DFT results

According to DD-PBE0 on HSE06 geometries, a substitutional Si impurity at the Hf site complexed with a substitutional W impurity at the Hf site in HfZrO4 [Pc] (polar orthorhombic phase, Hf and Zr in alternate (001) planes, charge -1, spin 3/2, about C1 symmetry, nucleus: W with 6 O at 2.06 to 2.18 Å, part of the defect and with the most spin) (remark: transition-metal guests' couplings missed their lab check; the orbital term is left out, and may be large; the isotropic part lacks core polarization) has a b(¹⁸³W) (hyperfine tensor with A∥ = a + 2b) of 2.58 MHz.